Simulation summary

Within r2SCAN+rVV10, vanadium substituting for Cr in SrMnCr2O8 [P-3] (1 in 6) (remark: not the ground state) is found to have a substitution energy of -1.77 eV. Cs2PdSe2 [Immm] was studied in PBEsol, where its bulk modulus equals 29 GPa. Within r2SCAN+rVV10, Hf3Fe2Cu [P4/mmm] is found to have a formation energy of -0.12 eV per atom. ScTaPd6 [P4/mmm] was studied in r2SCAN, where its density of states within about 0.4 eV of the Fermi level equals 0.459 states/eV per atom. Within r2SCAN, Lu substituting for Sc (LuSc) (14-fold site) in Sc4O [C2/c] (1 in 24) is found to have a lattice constant a of 6.508 Å, a lattice constant b of 11.52 Å, a lattice constant c of 5.216 Å, a mean distance from the doped site to its 2 nearest neighbours of 2.325 Å and a change in volume per atom of 0.729 %. Ga4Al2P3As3 [P-4m2] was studied in PET-MAD-S 1.6+D3(BJ) (machine-learned potential), where its bulk modulus equals 74 GPa. CaIn2SnBi2 [Pmc21] was studied in PBEsol, where its lowest optical phonon at the zone centre (negative if imaginary) equals 29.18 cm⁻¹. Within HSE06, the (110) Zr2MnCu surface [P4/mmm] (6.8 Å film) (remark: doubtful: it includes the strain energy of another functional's geometry) is found to have a surface energy of 2.04 J/m². Se substituting for O (SeO) (2-fold site) in CuSO3 [C2/m] (1 in 18) was studied in r2SCAN+D3(BJ), where its lattice constant a equals 6.641 Å, its lattice constant b equals 6.929 Å, its lattice constant c equals 6.862 Å, its mean distance from the doped site to its nearest neighbour equals 2.225 Å and its change in volume per atom equals 7.403 %. TaNb3Fe12 [Im-3m] was studied in SevenNet-0 (machine-learned potential), where its shear modulus (Hill average) equals 30.72 GPa, its Young's modulus (Hill average) equals 86.13 GPa, its highest zone-centre vibration of the computed cell equals 222.8 cm⁻¹, its energy of mixing from NbFe3 and TaFe3 in the Pm-3m structure equals 0.188 meV/atom and its Poisson's ratio (Hill average) equals 0.402. Ti3MoCo2Si2Ge [Pm] was studied in LDA, where its density of states within about 0.4 eV of the Fermi level equals 0.595 states/eV per atom. Within r2SCAN, LaZnAl [C2/m] is found to have a shortest distance between two atoms of 2.640 Å. Within PBEsol, the (10-10) YNi4Ga2Al surface [R-3m] (3.5 Å film) is found to have a mean distance to the nearest neighbour of 2.347 Å, a distance between the film's outermost nuclei of 3.625 Å and a shortest distance between two atoms of 2.232 Å. Ta3GaN [Cmcm] was studied in r2SCAN, where its lattice constant a equals 3.275 Å, its lattice constant b equals 10.54 Å, its lattice constant c equals 8.262 Å, its density equals 14.59 g/cm³, its mean distance to the nearest neighbour equals 2.262 Å and its mean distance from Ta to its 2 nearest neighbours equals 2.183 Å. Li substituting for Cu (LiCu) (next to 2 Al, 6 Cu, 2 Nb and 2 Ta) in TaNbCu3Al3 [P4mm] (1 in 12) was studied in r2SCAN, where its substitution energy equals 0.65 eV. Within HSE06, the (010) Ti3Pt2NiSi3 surface [Imm2] (12.2 Å film) is found to have an ionization potential of 4.59 eV. CaMg6Y2 [P6/mmm] was studied in r2SCAN, where its lattice constant a equals 9.043 Å, its lattice constant c equals 3.465 Å, its density equals 2.461 g/cm³, its mean distance to the nearest neighbour equals 3.119 Å and its shortest distance between two atoms equals 2.947 Å. TaCu2Co3Al3 [Amm2] was studied in r2SCAN, where its volume equals 12.8 Å³ per atom. Pb3Sn2SeTe4 [I4/mmm] was studied in HSE06 (remark: doubtful: it includes the strain energy of another functional's geometry), where its formation energy equals -0.40 eV per atom. Within HSE06, Nb3Mo2Co [P4/mmm] is found to have a density of states within about 0.4 eV of the Fermi level of 0.570 states/eV per atom. Within r2SCAN, B substituting for C (BC) in PbCO2Cl [C2/m] (1 in 8) is found to have a net spin moment of the cell of 1 μB and a largest spin moment on one atom of 0.115 μB. the (001) dicobalt germanide surface [P4/nmm] (11.7 Å film) was studied in HSE06, where its net magnetic moment equals 1.20 μB per atom. In substituting for S (site 1 of 3) in TiS3 [P21/m] (1 in 24) was studied in r2SCAN+rVV10, where its substitution energy equals 0.88 eV. Within HSE06, the (100) ZrAgAl surface [Cmcm] (9.3 Å film) is found to have a calculated band gap of 0.00 eV.